DFT results

| Compound | Space group | Case | Theory | Remark | Highest stable charge state [e] | Lowest stable charge state [e] |
|---|---|---|---|---|---|---|
| wurtzite BeO | P63mc | interstitial K | r2SCAN with HSE06 band edges | a lower state may be missing; the carriers may be the host's own; a further charge may be stable | 1 | 0.00 |
| gallium aluminum phosphide (GaAl3P4) | P-43m, no. 215 | Ta substitutional on Ga, ordered alloy | r2SCAN with HSE06 band edges | - | 2 | 0.00 |